Simulation summary

With r2SCAN+rVV10 with HSE06 band edges, we obtain for a tetragonal GeO2(100)/hexagonal CdSe(10-10) junction a hole barrier from the film into the substrate of -2.87 eV and an electron barrier from the substrate into the film of -0.58 eV.
With r2SCAN+rVV10, we obtain for the interface between Mo(110) and SrVO3(110) a reversible work per unit area to separate the interface into two free surfaces of 2.27 J/m2, an effective work of adhesion min(W_sep, 2γ_metal) of 2.27 J/m2, an angle of contact of 109 deg and an interfacial distance of 1.37 Å.
With r2SCAN+rVV10, we obtain for B2 LiTl(100) grown on monoclinic InGa3N4(010) [wurtzite (11-20)] (remark: this method failed a lab check: work of separation) a work per unit area to separate the interface into two free surfaces of 1.51 J/m2.
With HSE06+SOC, we obtain for Al0.9375Ga0.0625As/AlAs0.875P0.125 on GaAs(001) an electron barrier from the first layer into the second layer of -0.087 eV, a hole barrier from the first layer into the second layer of 0.092 eV, a calculated bandgap of the first layer of 1.968 eV and a calculated bandgap of the second layer of 1.974 eV.
Calculations on the hexagonal C(0001)/orthorhombic InGaN2(010) [wurtzite (10-10)] interface with r2SCAN+rVV10 with HSE06 band edges (remark: this method failed a lab check: a barrier's change between two metals on one substrate) yield an n-type SBH of 0.78 eV and a p-type SBH of 0.81 eV.
Calculations on Fm-3m Co2FeAl(100) on Pm-3m CsBr(100) with r2SCAN+rVV10 yield a smallest cross-interface atomic separation of 2.53 Å and an interface dipole Δ of 0.17 eV.
Calculations on cubic ZrO2(111) grown on 1L-MoTe2 with r2SCAN+rVV10 (remark: this method missed its lab check) yield a bulk static ε_r of the film material along the surface normal of 37.8 and a bulk high-frequency dielectric constant of the film material along the film normal of 5.33.
Calculations on rhombohedral BaTiO3(11-20) grown on cubic BeS(110) with r2SCAN+rVV10 yield a work per unit area to separate the interface into two free surfaces of 1.23 J/m2, a smallest cross-interface atomic separation of 1.57 Å and an interface dipole Δ of -2.06 eV.
With r2SCAN+rVV10, we obtain for P6/mmm SrAg5(0001) on P4bm Ba2TiSi2O8(100) (remark: this method failed a lab check: work of separation) a work per unit area to separate the interface into two free surfaces of 0.78 J/m2.
Calculations on a vertical GaTe/HfS3 heterostructure of monolayers with r2SCAN+rVV10 with HSE06 band edges yield an electron barrier from the bottom layer into the top layer of 1.050 eV.
Calculations on S in place of Si at the interface of CoSi2(111) on Si(111), type A (0.65×10¹⁴ per cm²) with DFT-r2SCAN (remark: a nearly equal site gives another shift; the contact is strongly strained; an idealized interface; this method failed its lab check) yield an interface segregation energy E_seg with respect to bulk Si of -0.86 eV and a segregation energy from bulk CoSi2 of -0.15 eV.
Calculations on Fd-3m Bi2Ir2O7(100) on P21/c La2SiO5(100) with r2SCAN+rVV10 with HSE06 band edges (remark: this method failed a lab check: a barrier's change between two metals on one substrate) yield an n-type SBH of 3.31 eV and a p-type SBH of 2.94 eV.
With DFT-r2SCAN, we obtain for CuSe2 on ZnO(0001) an interfacial energy per unit area (γ_int) of 1.10 J/m2.
With dielectric-dependent PBE0, we obtain for the Nb0.5Sn0.5O1.37N0.59/GaN interface (remark: a learned potential made the glass) a calculated insulator band gap of 3.234 eV.
With r2SCAN+rVV10, we obtain for tetragonal Cu2ZnGeSe4(001) grown on zinc-blende BN(100) a work per unit area to separate the interface into two free surfaces of 0.65 J/m2, a smallest cross-interface atomic separation of 1.99 Å and an interface dipole Δ of -0.09 eV.
Calculations on orthorhombic PtSi(100) grown on tetragonal SrNb4O6(001) with r2SCAN+rVV10 yield a work per unit area to separate the interface into two free surfaces of 1.62 J/m2, a smallest cross-interface atomic separation of 1.72 Å and a work function of the film minus that of the substrate of 3.61 eV.
Calculations on amorphous Si0.8Ga0.2O1.9 on GaAs with dielectric-dependent PBE0 (remark: a learned potential made the glass; this method failed its lab check) yield a calculated insulator band gap of 8.220 eV.
Calculations on a hexagonal InGaO3(0001)/orthorhombic Na2S5(110) junction with r2SCAN+rVV10 with HSE06 band edges yield a hole barrier from the film into the substrate of -2.35 eV and an electron barrier from the substrate into the film of -1.83 eV.
With r2SCAN+rVV10 with HSE06 band edges, we obtain for a cubic AlP(110)/trigonal HfS2(0001) junction a hole barrier from the film into the substrate of 0.51 eV and an electron barrier from the substrate into the film of 0.93 eV.
With r2SCAN+rVV10, we obtain for cubic TiIr3(111) grown on tetragonal CoPt(101) a work per unit area to separate the interface into two free surfaces of 4.92 J/m2, a smallest cross-interface atomic separation of 2.58 Å and a work function of the film minus that of the substrate of 0.10 eV.
Calculations on the interface between Al(111) and MoSi2(001) with r2SCAN+rVV10 yield a reversible work per unit area to separate the interface into two free surfaces of 2.37 J/m2, an effective work of adhesion min(W_sep, 2γ_metal) of 2.06 J/m2, an angle of contact of 0 deg and an interfacial distance of 2.12 Å.
Calculations on AuCd on HfO2 with r2SCAN with HSE06 band edges (remark: a learned potential made the glass; doubtful) yield a p-type SBH of 3.78 eV.
Calculations on Pm-3n V3Ge(111) on P63/mmc MoSe2(0001) with r2SCAN+rVV10 with HSE06 band edges (remark: this method failed a lab check: a barrier's change between two metals on one substrate) yield an n-type SBH of 0.64 eV and a p-type SBH of 0.76 eV.
Calculations on a film of Be on AlSb(110) with DFT-r2SCAN yield an interfacial energy per unit area (γ_int) of 1.68 J/m2.
Calculations on SiO2(amorphous)/HfO2(largely crystalline) with a layer of 50% La–50% Sm mixed oxide with r2SCAN with HSE06's opening (remark: a learned potential made the glass; 4f levels left out) yield a calculated slab band gap of 4.947 eV.
Calculations on tetragonal Nb3B2(110) grown on orthorhombic YF3(010) with r2SCAN+rVV10 (remark: this method failed a lab check: work of separation) yield a work per unit area to separate the interface into two free surfaces of 0.99 J/m2.
With r2SCAN+rVV10, we obtain for the interface between TiN(001) and Al-terminated Ti2AlN(0001) a reversible work per unit area to separate the interface into two free surfaces of 1.54 J/m2, an effective work of adhesion min(W_sep, 2γ_metal) of 1.54 J/m2, an angle of contact of 98 deg and an interfacial distance of 2.21 Å.
With r2SCAN+rVV10 with HSE06 band edges, we obtain for the TaN(10-11) (P-6m2)/trigonal Ag2BaS2(0001) interface (remark: this method failed a lab check: a barrier's change between two metals on one substrate) an n-type SBH of -0.05 eV and a p-type SBH of 2.04 eV.
With DFT-r2SCAN, we obtain for PdSn on CdTe(001) an interfacial energy per unit area (γ_int) of 0.68 J/m2.
With r2SCAN+rVV10, we obtain for hexagonal Tc(0001) grown on cubic SrMg(110) a work per unit area to separate the interface into two free surfaces of 2.28 J/m2, a smallest cross-interface atomic separation of 2.73 Å and a work function of the film minus that of the substrate of 1.83 eV.
With r2SCAN+rVV10, we obtain for rhombohedral AlF3(01-12) grown on body-centered cubic Ta(110) (remark: an idealized interface; this method failed its lab check) a clamped-ion inverse interface capacitance of -2.0 m²/F and an EOT increase with ions held fixed of -0.7 Å.
Calculations on I-42d CuGaS2(110) on P-4m2 InGaAs2(100) [zincblende (110)] with r2SCAN+rVV10 with HSE06 band edges yield a hole barrier from the film into the substrate of -0.72 eV and an electron barrier from the substrate into the film of 0.91 eV.